DFT results

DFT (r2SCAN) predicts that trigonal Y3P2S (P-3m1) has a maximum ρλ over the transport axes of 33.1 ×10⁻¹⁶ Ω m². DFT (r2SCAN) gives La6Ir3Pt (P21/m) a maximum ρλ over the transport axes of 39.3 ×10⁻¹⁶ Ω m². DFT (r2SCAN) predicts that orthorhombic Cu5Pd6Ni (Cmmm) has a maximum ρλ over the transport axes of 15.9 ×10⁻¹⁶ Ω m² and a transport spin polarization of 35 %. DFT (r2SCAN) gives rhombohedral Ti8NiCu3S16 (R3m) a maximum ρλ over the transport axes of 39.1 ×10⁻¹⁶ Ω m² and a transport spin polarization of 37 %. DFT (r2SCAN) gives monoclinic AgMg2La8 (C2/m) a maximum ρλ over the transport axes of 27.9 ×10⁻¹⁶ Ω m². r2SCAN+rVV10 predicts that monoclinic GeTaSe4 (C2/m) has a maximum ρλ over the transport axes of 105 ×10⁻¹⁶ Ω m². DFT (r2SCAN) gives ZrPd6Pt5 (Immm) a maximum ρλ over the transport axes of 16.0 ×10⁻¹⁶ Ω m². DFT (r2SCAN) predicts that hexagonal InIrY (P-62m) has a maximum ρλ over the transport axes of 30.3 ×10⁻¹⁶ Ω m². DFT (r2SCAN) predicts that orthorhombic Mn2MgB6 (Immm) has a maximum ρλ over the transport axes of 25.5 ×10⁻¹⁶ Ω m². DFT (r2SCAN) gives SrPd2Ag10 (Fmmm) a maximum ρλ over the transport axes of 16.1 ×10⁻¹⁶ Ω m². DFT (r2SCAN) predicts that hexagonal GaCoTa (P-6m2) has a maximum ρλ over the transport axes of 16.6 ×10⁻¹⁶ Ω m². DFT (r2SCAN) gives tetragonal Cu2Ni9Co (P4/mmm) a maximum ρλ over the transport axes of 8.68 ×10⁻¹⁶ Ω m² and a transport spin polarization of 68 %.